Calculated properties

DFT (r2SCAN) gives a (0 1 0) slab of Zn2NiPd3 (Cmmm, No. 65) (6.3 Å film) a magnetic moment per atom of 0.2 μB per atom.
BEEF-vdW gives Co2SrSb2 (I4/mmm, No. 139) a magnetic moment per atom of 0.3 μB per atom.
DFT (PBEsol) gives a (0 0 1) slab of TmS (Fm-3m, No. 225) (5.5 Å film) a magnetic moment per atom of 0.6 μB per atom.
hybrid DFT (HSE06) predicts that a (1 0 0) slab of Co2RhFe (I-4m2, No. 119) (3.6 Å film) has a magnetic moment per atom of 2.1 μB per atom.
DFT (PBEsol) predicts that the (101) surface of Pd5Ni (P4/mmm) (5.3 Å film) has a magnetic moment per atom of 0.4 μB per atom.
HSE12 predicts that a (1 1 0) slab of NiPd2Pt2Fe5 (P4mm, No. 99) (7.5 Å film) has a magnetic moment per atom of 1.9 μB per atom.
BEEF-vdW gives MgCuP2O7 (C2/c, No. 15) a magnetic moment per atom of 0.1 μB per atom.
rVV10 gives VHf4S8Se2 (Cm, No. 8) a magnetic moment per atom of 0.1 μB per atom.
DFT (r2SCAN) gives Ti4NbGa3 (I4/mcm) a magnetic moment per atom of 0.3 μB per atom.
hybrid DFT (HSE06) predicts that a (0 1 0) slab of Pt2CoFe (Cm, No. 8) (6.7 Å film) has a magnetic moment per atom of 1.6 μB per atom.
DFT (PBEsol) predicts that the (100) surface of MnB (Cmcm) (7.3 Å film) has a magnetic moment per atom of 0.9 μB per atom.
hybrid DFT (HSE06) gives the (11-20) surface of NiCo2Ge2 (P-6m2) (3.9 Å film) (remark: not the ground state) a magnetic moment per atom of 0.8 μB per atom.
HISS predicts that the (11-20) surface of MgLa2VO6 (R-3) (11.1 Å film) has a magnetic moment per atom of 0.1 μB per atom.
DFT (LDA) predicts that a (0 0 1) slab of Ru2Cr (C2/m, No. 12) (18.1 Å film) has a magnetic moment per atom of 0.1 μB per atom.
DFT (r2SCAN) gives the (100) surface of VRhAs (Pnma) (6.0 Å film) (remark: doubtful: this method may have relaxed the cell to another structure than the given one) a magnetic moment per atom of 0.1 μB per atom.
DFT (LDA) predicts that the (100) surface of NpPd2Ge2 (I4/mmm) (6.2 Å film) has a magnetic moment per atom of 0.8 μB per atom.
PBEsol+SOC predicts that the (100) surface of GdVO4 (I41/amd) (3.6 Å film) has a magnetic moment per atom of 1.2 μB per atom.
DFT (PBEsol) gives a (0 1 0) slab of Y3NdS6 (P2_1/m, No. 11) (5.9 Å film) a magnetic moment per atom of 0.3 μB per atom.
HISS gives MnK2I5 (I4mm, No. 107) a magnetic moment per atom of 0.5 μB per atom.
r2SCAN+rVV10 gives the (100) surface of Nb2Fe (I4/mmm) (7.8 Å film) a magnetic moment per atom of 0.6 μB per atom.
hybrid DFT (HSE06) predicts that a (11-20) slab of OsCoF6 (R-3, No. 148) (10.4 Å film) has a magnetic moment per atom of 0.6 μB per atom.
DFT (LDA) predicts that a (1 0 0) slab of PdRhFe (P4/nmm, No. 129) (6.7 Å film) has a magnetic moment per atom of 1.2 μB per atom.
DFT (r2SCAN) gives PbCuEr (P6_3mc, No. 186) a magnetic moment per atom of 1.0 μB per atom.
DFT (r2SCAN) predicts that a (10-10) slab of Au2U (P6/mmm, No. 191) (16.6 Å film) (remark: not the ground state) has a magnetic moment per atom of 1.0 μB per atom.
DFT (r2SCAN) gives U2O2Cl5 (Cmmm, No. 65) a magnetic moment per atom of 0.3 μB per atom.
HSE12s predicts that a (10-10) slab of MnTaGe (P-62m, No. 189) (16.7 Å film) (remark: doubtful: the result may owe much to the strain of another method's geometry) has a magnetic moment per atom of 1.0 μB per atom.
DFT (PBEsol) gives a (10-11) slab of CoIr (P-3m1, No. 164) (8.8 Å film) a magnetic moment per atom of 0.8 μB per atom.
DFT (r2SCAN) predicts that a freestanding sheet of CrAgP2S6 (P2/c, No. 13) (1 layer) (remark: not the ground state) has a magnetic moment per atom of 0.3 μB per atom.
DFT (PBEsol) gives a (110) thin film of Ni2W (about 11 Å thick ({111} on the underlying cubic axes), with Fe for the outermost Ni) a magnetic moment per atom of 0.4 μB per atom.
hybrid DFT (HSE06) predicts that a (1 0 0) slab of InCo2Nb2 (P4/mbm, No. 127) (3.5 Å film) has a magnetic moment per atom of 0.6 μB per atom.
DFT (PBEsol) gives RhLa2CaS2O4 (P-1, No. 2) a magnetic moment per atom of 0.1 μB per atom.
N12 gives a (1 0 0) slab of IrCs2Cl4Br2 (I4/mmm, No. 139) (3.7 Å film) a magnetic moment per atom of 0.1 μB per atom.